Simulation summary

DFT (PBE) run on rhombohedral KNbO₃, +1.6% equibiaxial strain in (0001) finished: lattice constant a = 5.827 Å, unit-cell parameter c = 7.015 Å, crystal density = 4.347 g/cm³, mean nearest-neighbour (NN) spacing = 2.068 Å, shortest O–neighbor distance in the first coordination shell = 1.889 Å, longest O bond length in the first coordination shell = 1.889 Å; vs experiment: unstrained KNbO3 (perovskite type): density 4.62 g/cm³ (X-ray cell volume)